HfSTe3W [Cm] by r2SCAN+rVV10 → volume 25.8 Å³/atom
PPt5Ti [P4/mmm], hafnium substitutional on titanium (HfTi), 1 in 4 by DFT-r2SCAN → lattice constant a 3.949 Å, lattice constant c 6.891 Å, mean distance from the doped site to its 12 nearest neighbours 2.825 Å, change in volume per atom 1.007 %
InO2Sc3 [Pmmn], germanium substitutional on indium (GeIn), 1 in 4 by DFT-PBEsol → substitution energy -0.05 eV
Ca3GaIr2 [R-3c], lithium substitutional on gallium (LiGa), 1 in 4 by r2SCAN+SOC → density of states within about 0.4 eV of the Fermi level 0.485 states/eV per atom
(010)-oriented CFe2Sn2Y2 surface [C2/m], 10.1 Å film by DFT-PBEsol → density of states within about 0.2 eV of the Fermi level 0.829 states/eV per atom, spin polarisation near the Fermi level -12.14 %, largest spin moment on one atom 1.329 μB
Fe2MnNi2 [P4/mmm] by rSCAN → density of states within about 0.4 eV of the Fermi level 0.630 states/eV per atom, spin polarisation near the Fermi level -52.62 %, largest spin moment on one atom 3.661 μB
AlCa2F8 [C2/m] by r2SCAN+D3(BJ)-ATM → volume 12.5 Å³/atom
FeTa5 [P4/mmm] by SevenNet-l3i5 (machine-learned potential) → lowest optical phonon at the zone centre (negative if imaginary) 41.20 cm⁻¹
(11-20)-oriented Mo3NiRu2 surface [P-6m2], 5.4 Å film by r2SCAN+rVV10 → density of states within about 0.2 eV of the Fermi level 1.107 states/eV per atom
GeO5Sr3 [P-43m], neutral strontium vacancy (VSr), 36-atom cell by DFT-r2SCAN → net spin moment of the cell 2 μB, largest spin moment on one atom 0.891 μB
BeB2C2 [Pmmn], Hg substituting for B (site 3 of 3), 1 in 16 by DFT-HSE06 → calculated widest gap near the Fermi level 0.488 eV, calculated gap between filled and empty levels 0.000 eV, net spin moment of the cell 1 μB, largest spin moment on one atom 0.173 μB
Pt2SSe2Te [Cm], Sb substituting for Te (site 2 of 2), 25% Sb by r2SCAN+D3(BJ) → lattice constant a 12.14 Å, lattice constant b 3.758 Å, lattice constant c 12.37 Å, mean distance from the doped site to its 3 nearest neighbours 2.640 Å, change in volume per atom -2.226 %
Co2Fe2Ge, (0001)-oriented film, about 12 Å thick (on the ordered crystal's own axes) by PBEsol+DMFT → largest lasting moment of a d shell in the paramagnet 2.648 μB, largest instantaneous moment of a d shell 2.797 μB
Se4V5 [I4/m] by PBEsol+DMFT → largest lasting moment of a d shell in the paramagnet 0.296 μB, largest instantaneous moment of a d shell 1.903 μB
CoRhTaZn [I-4m2], neutral zinc antisite on the rhodium site (ZnRh), 32-atom cell by DFT-PBEsol → density of states within about 0.4 eV of the Fermi level 0.475 states/eV per atom
Cu2Hf2In2S5Se [Pm] by PET-OMat-S (machine-learned potential) → formation energy -0.92 eV/atom
(100)-oriented AgLaMgSi2 surface [I-4m2], 8.5 Å film by DFT-r2SCAN → mean distance to the nearest neighbour 2.617 Å, distance between the film's outermost nuclei 7.238 Å, shortest distance between two atoms 2.337 Å
(11-20)-oriented Bi2Cs2HgRb2 surface [R-3m], 15.9 Å film by DFT (LDA) → calculated smallest direct gap 0.183 eV
Mo2NiRh [Pmmm] by DFT-HSE06 (remark: doubtful: it includes the strain energy of another functional's geometry) → formation energy -0.03 eV/atom
(110)-oriented LiNi2Si surface [Fm-3m], 3.9 Å film by PBEsol+DMFT → calculated band gap 0.00 eV
(11-20)-oriented O4PuSr surface [R-3m], 7.8 Å film by DFT-HSE06 (remark: doubtful: it includes the strain energy of another functional's geometry) → surface energy 0.40 J/m2
Bi2MgNi2Zr [I-42d] by DFT-r2SCAN → volume 20.0 Å³/atom
MnCr2TeO8 [Cmmm], neutral O vacancy (next to 2 Cr and 1 Mn), 24-atom cell by DFT-r2SCAN (remark: not the ground state) → density of states within about 0.4 eV of the Fermi level 0.231 states/eV per atom, spin polarisation near the Fermi level 54.14 %, net spin moment of the cell 17.45 μB, largest spin moment on one atom 3.262 μB
AlGa5P6 [Pmm2], silicon substitutional on phosphorus (SiP) (site 1 of 4), 1 in 12 by DFT-r2SCAN → lattice constant a 3.873 Å, lattice constant b 11.66 Å, lattice constant c 5.448 Å, mean distance from the doped site to its 4 nearest neighbours 2.397 Å, change in volume per atom 0.944 %
(11-20)-oriented CVZr2 surface [P6_3/mmc], 4.8 Å film by DFT-PBEsol → density of states within about 0.2 eV of the Fermi level 0.858 states/eV per atom, largest spin moment on one atom 0.000 μB
δ-Al3Pd2 [P-3m1], cobalt substitutional on palladium (CoPd), 1 in 18 by SOGGA → substitution energy 0.77 eV
INU [P4/nmm], two-dimensional crystal, 1 layer by BEEF-vdW → cleavage energy 0.19 J/m2
(101)-oriented N2TeU2 surface [I4/mmm], 3.7 Å film by MACE-MPA-0 (machine-learned potential) → surface energy 0.96 J/m2
AgF2K [Pmma] by DFT-HSE06 → volume 17.1 Å³/atom
InZnZr2 [P4/mmm] by DFT (LDA) → density of states within about 0.2 eV of the Fermi level 0.912 states/eV per atom, mean Fermi velocity 2.749 10⁵ m/s
HfPt2S6 [R-3], sheet, 3 layers by vdW-DF3-opt1 → ionization potential 6.13 eV
TeSe2, Po substituting for Te in a sheet, 1 in 12 by HSEsol (remark: doubtful: the cells may differ in a second way, such as a distortion that only some of them made, so their differences needn't come from the stated change) → electron affinity 3.85 eV